Simulation summary

## monoclinic SnC3O8 (No. 12)
PBE results
ρ: 3.427 g/cc
average nearest-neighbor distance ⟨d_NN⟩: 1.564 Å
cell length a: 10.53 Å
lattice parameter b: 4.878 Å
lattice parameter c: 5.374 Å
β angle of the conventional unit cell: 96.77 degrees

## hexagonal Zn4MnS5 (No. 186)
PBE results
ρ: 3.853 g/cc
average nearest-neighbor distance ⟨d_NN⟩: 2.364 Å
cell length a: 3.866 Å
lattice parameter c: 31.74 Å